formula & space group & theory & remark & ΔE_mix vs. I4/mmm Ti₃Ru₄Al and I4/mmm Ti₃Co₄Al [meV per atom] \\
\hline
Ti₆CoRu₇Al₂ & C2 & r2SCAN+rVV10 & doubtful: it includes the strain energy of another functional's geometry & -0.475 \\